Within DFT-LDA, hexagonal NbSe2 (P63/mmc, #194) is found to have an electronic density of states near the Fermi level (within about 0.2 eV) of 0.852 states/eV per atom.
rhombohedral GaSbSe2Te (R3m, #160) was studied in PBE+D3(BJ), where its unit-cell parameter a equals 3.934 Å, its length of lattice vector c equals 28.16 Å, its theoretical density equals 6.296 g/cm³, its ⟨dNN⟩ equals 2.760 Å and its mean interlayer distance equals 9.387 Å.